First-principles data

Q: What does OFR2 give for B2 MoW (Pm-3m) (1 + 1 superlattice)?
A: The volume is 16 Å^3/atom.

Q: What does r²SCAN give for La2Au8InAg intermetallic (P-4m2) ((2,2) superlattice)?
A: The calculated E_gap is 0.0 eV.

Task: estimate the GGA-PBEsol result for V3Cr3Sn2 intermetallic (R-3) ((2,2) superlattice).
Answer: formation energy 0.0 eV per atom

Task: estimate the GGA-PBEsol result for NiZn3 intermetallic (I4/mmm).
Answer: volume 12 Å^3/atom